When LiAl(CN2)2 (C2/m, No. 12) is calculated with r2SCAN+rVV10, the heat of formation is -0.66 eV per atom.

We ran optB86b-vdW on Ta2TcSbS6 (C2/m, No. 12) (spin polarisation off) and found that its mean atomic volume is 20.1 A^3/atom.

We ran r2SCAN+rVV10 on NaPt2S3 (R-3m, No. 166) and found that its static relative permittivity is 12.2.

We ran HSE06 hybrid DFT on TlSCN (thallium thiocyanate) (Pbcm, No. 57) and found that its calculated smallest valence-to-conduction band separation at the same k-point is 3.06 eV.

We ran DD-r2SCANH with spin-orbit coupling on Cs2HgCdBr6 (P-3m1, No. 164) and found that its calculated band gap is 4.04 eV.

When KCuP2Se5 (P2_1/c, No. 14) is calculated with r2SCAN+rVV10, the net magnetization is 0.00 Bohr magnetons per atom.

When Na2CeO3 (C2/m) is calculated with r2SCAN+rVV10, the mean atomic volume is 14.0 A^3/atom.

When La2CI2 (R-3m) is calculated with r2SCAN+D4, the D_calc is 5.65 g/cc and the formation energy with respect to competing phases is 167 meV per atom.